Simulation summary

the exit-channel complex of the gas-phase RuHCl3 + BH3 → RuH2Cl2 + BH2Cl ligand exchange (2S+1 = 1) was studied in ωB97X-D3(BJ), where its B–Cl distance (bond formed in the reaction) equals 1.81 Å and its B–Cl Mayer BO (bond made in the reaction) equals 1.05.